Computed values

crystal; case; theory; remark; result
am-InGaZnO4; "O vacancy (charge +1; the missing O was bonded to 3 In and 1 Zn; nearest metals Zn at 1.8 Å, In at 2.2 Å, In at 2.4 Å, In at 2.5 Å and Zn at 3.0 Å)"; DFT-r2SCAN; "not checked against measurements; a learned potential made the glass; this form is never the stable one in HSE06"; "rms EPR linewidth ΔB_rms (whole pattern, In, Ga and H hyperfine structure) 68.5 mT; square root of the second central moment of the full EPR spectrum due to In, Ga and H hyperfine interactions without the nucleus contributing most 15.9 mT; spin PR (fraction of the ~170-atom supercell) 0.069"
am-Ga2O3; "O vacancy holding one H (charge 0; as H on metal; the missing O was bonded to 3 Ga; nearest metals Ga at 1.8 Å, Ga at 1.8 Å, Ga at 1.9 Å, Ga at 3.1 Å and Ga at 3.7 Å)"; HSE06 on r2SCAN geometries; "not checked against measurements; a learned potential made the glass; this form is never the stable one in HSE06"; "rms EPR linewidth ΔB_rms (whole pattern, In, Ga and H hyperfine structure) 99.6 mT; square root of the second central moment of the full EPR spectrum due to In, Ga and H hyperfine interactions without the nucleus contributing most 9.9 mT; spin PR (fraction of the ~180-atom supercell) 0.027"